First-principles data

When a three-Si-backbonded C dangling bond plus SH near the interface between SiO2 and the polar faces of 4H-SiC (1.0 Å deep in 4H-SiC, interface 2, C-face (000-1) 4H-SiC/SiO2) is calculated with HISS (remark: one site in one model; the site was built around H, so may be tight; a lower structure may be missing; its depth differs with its charge; not checked against measurements), the binding energy of SH at the defect relative to a free SH radical (positive if bound), same charge 0 before and after is 0.91 eV, the binding energy (positive if bound) relative to a free SH radical (Fermi level at mid-gap of 4H-SiC) is 0.91 eV and the binding energy (positive if bound) relative to a free SH radical (Fermi level at the CBM of 4H-SiC) is -0.57 eV.
We ran HSE06 on •Ge(Ge)_3 with added SH near the interface between Al2O3 and Ge(001) (0.5 Å into the germanium from its lower (001) interface with Al2O3 (interface 2)) (remark: one site in one model; the site was built around H, so may be tight; a lower structure may be missing; not checked against measurements) and found that its binding energy of SH at the defect relative to a free SH radical (positive if bound), same charge 0 before and after is 1.79 eV, its E_b(SH) relative to the isolated SH radical, E_b > 0 if bound, E_F = E_V of Ge is 1.79 eV, its ΔE_b (positive if bound) vs. free •SH, E_F = (E_VBM + E_CBM)/2 of Ge is 1.53 eV and its binding energy of SH relative to the free radical (positive = bound), Fermi energy at the Ge conduction band edge is 1.20 eV.